DFT results

At the HISS level, Ga substituting for Si near the SiO2/Al0.25Ga0.75N interfaces on both polar faces (a-SiO2/Al0.25Ga0.75N(000-1) N-face, interface 2, 5.8 Å into the a-SiO2, site bonded to 4 O) (remark: one site in one model; includes a wider rearrangement of the stack; involves a charge at which the stack's own anions bond to each other; the same calculation in HSE06 missed its lab check) shows a transition level above valence band of Al0.25Ga0.75N (+1/-1) of 1.18 eV.